Computed values

YAlN₂ (P3m1, No. 156), -0.5% equibiaxial strain in (101̄0)
functional: r²SCAN
lattice constant c: 5.454 Å
density: 4.215 g/cm³
mean distance to the nearest neighbour: 1.973 Å
shortest distance from Y to its first shell of neighbours: 2.146 Å
longest distance from Y to its first shell of neighbours: 2.339 Å
strain normal to the (10-10) plane: 0.520 %

TiOs₂Ge (Fm3̄m, No. 225)
functional: LDA
lowest optical phonon at the zone centre (negative if imaginary): 188.2 cm⁻¹